{"formula": "monoclinic HfO2", "sg": "P21/c", "case": "vacancy of O next to a vacancy of O, charge -3, spin 1/2, on the O site with 4 Hf at a mean 2.20 Å and the O site with 4 Hf at a mean 2.20 Å, about Ci symmetry, nucleus: Hf with 6 O at 2.06 to 2.28 Å, 3.36 Å from the atom with the most spin, mean of 2 alike", "xc": "hybrid DFT (HSE06)", "remark": "hardly checked against measurements for such a metal; the orbital term is left out, and may be large; the isotropic part lacks core polarization", "isotropic ¹⁷⁷Hf hyperfine coupling a [MHz]": 35.4, "axial ¹⁷⁷Hf hyperfine coupling b (A∥ = a + 2b) [MHz]": 2.56}
{"formula": "ordered Hf0.5Zr0.5O2", "sg": "Pc", "case": "vacancy on the zirconium sublattice, polar orthorhombic phase, Hf and Zr in alternate (001) planes, charge -1, spin 1/2, about C1 symmetry, nucleus: Hf with 7 O at 2.06 to 2.38 Å, 3.23 Å from the atom with the most spin", "xc": "r²SCAN on HSE06 geometries", "remark": "the state is in doubt; the isotropic part lacks core polarization", "isotropic ¹⁷⁷Hf hyperfine coupling a [MHz]": -6.37, "axial ¹⁷⁷Hf hyperfine coupling b (A∥ = a + 2b) [MHz]": -0.15}
{"formula": "HfO4Si", "sg": "I41/amd", "case": "vacancy on the oxygen sublattice, charge +1, spin 1/2, about Cs symmetry, nucleus: Hf with 7 O at 2.02 to 2.26 Å, 3.74 Å from the atom with the most spin", "xc": "hybrid DFT (HSE06)", "remark": "this charge is never the stable one; the isotropic part lacks core polarization", "isotropic ¹⁷⁷Hf hyperfine coupling a [MHz]": 18.3, "axial ¹⁷⁷Hf hyperfine coupling b (A∥ = a + 2b) [MHz]": 3.59}